| compound | space group | system | functional | remark | result |
|---|---|---|---|---|---|
| the gas-phase reaction Sr(Me-amd)2 + H2O → Sr(OH)(Me-amd) + HMe-amd | - | Me-amd: N,N'-dimethylacetamidinato | ωB97M(2)//PBE0-D3(BJ) | not checked against measurements; the saddle lies below the separated products; the reactants first form a complex; the barrier from the reactants' complex may be much higher | single-step enthalpy barrier at 298 K from separated reactants -67.9 kJ/mol |
| dissociation of Hf(O)H₂ into HfH₂ and O in the gas phase | - | - | ωB97M-V//ωB97X-D3(BJ) | not checked against measurements; spin-contaminated | bond dissociation energy at 0 K 7.79 eV |
| Ru(acac)3 adsorbed on Ru(0001), with a quarter layer of O in hcp hollows (2×2) | - | coverage 0.57 per nm², intact | r2SCAN+rVV10 | not checked against measurements; partly dissociated, with a bond stretched by over 18% | ΔE_ads (negative means binding) -2.46 eV |
| methylated amorphous SiO₂ with 2.8 × 10¹⁴ Si-CH₃/cm² and 1.4 × 10¹⁴ OH/cm² (SiOCH model) | - | butanoic acid adsorbed, 1.45 nm² cell | transition-state theory on optB88-vdW//r2SCAN+rVV10 | not checked against measurements; one patch of a glass that a learned potential made; the slab may have a lower form | activation energy for molecular desorption from the Arrhenius equation at 250 °C 1.02 eV; log10 of the first-order rate constant for molecular desorption in s⁻¹ at 150 °C 5.8; log10 of the first-order rate constant for molecular desorption in s⁻¹ at 250 °C 8.1; log10 of the first-order rate constant for molecular desorption in s⁻¹ at 350 °C 9.7; log10 of the first-order rate constant for molecular desorption in s⁻¹ at 450 °C 10.8 |
| S-covered Ni(111) at a coverage of 19.2 S atoms/nm², starting from the clean surface | - | reaction 1/2 S2(g) → S(surface), 0.62 nm² cell | r2SCAN+rVV10 | this method missed its lab check; a rebuilt layer, which a real surface needn't reach; its electronic state is in doubt | average reaction energy from zero to this coverage -1.90 eV; interval-averaged reaction energy (coverage from 14.4/nm² to the current coverage) -1.60 eV |
| germanium | Fd-3m | tin on a germanium site at a coherent twin boundary (CTB) on (111), charge 0 | r2SCAN (VASP) | not checked against measurements | E_seg at the site nearest the fault plane, negative for binding -0.032 eV |
| monoclinic ZrO2 | P21/c | Os on Zr's site, net spin 3 μB at charge +1 and 2 μB at charge 0 | HISS | from an extrapolated curve; such barriers missed their lab check, and real ones can be far lower | classical barrier for electron capture at charge state +1 (configuration-coordinate diagram) 1.32 eV |
| benzaldehyde adsorbed on Mo(110), with half a layer of O in threefold hollows (2×1) | - | coverage 0.89 per nm², intact | r2SCAN+rVV10 | - | E_def,surf 0.33 eV; E(adsorbate in adsorbed geometry) − E(relaxed free adsorbate) 1.83 eV; ΔE_int of the deformed adsorbate and slab -3.90 eV; nonlocal dispersion contribution to the adsorption energy -0.67 eV |